DFT results

compound; space group; system; theory; remark; result
HfPtS4; P2/m; -; DFT-LDA; doubtful: it includes the strain energy of another functional's geometry; heat of formation -1.0 eV atom⁻¹
Pb2TiZrO6; P4/mmm; -; GGA-PBE; -; "unit cell dimension a 5.747 angstrom; unit cell dimension c 4.106 angstrom; ρ_calc 7.953 g cm⁻³; mean nearest-neighbour distance 2.173 angstrom"
CoNiO2; P2/m; -2.4% biaxial strain in the (001) plane; DFT-LDA; -; cell volume per atom 8 Å³/atom
Hf2CoNi3Si4; C222; -; GGA-PBEsol; -; total magnetic moment per atom 0.1 μB per atom